NiIr (space group Pm-3m); PBEsol+SOC; density of states within about 0.2 eV of the Fermi energy: 1.216 states/eV per atom
Mn6CoMg3O16 (space group P3m1); r²SCAN (remark: not the ground state); average volume per atom: 10 Å3/atom
SnCdMgSe2S (space group Cm); LDA; calculated band gap: 0.2 eV
Se2S (space group C2), -0.5% (010) biaxial strain; r2SCAN+D3(BJ) (remark: doubtful: it relaxed to a cell whose proportions differ from the given one's by over 8%); average volume per atom: 26 Å3/atom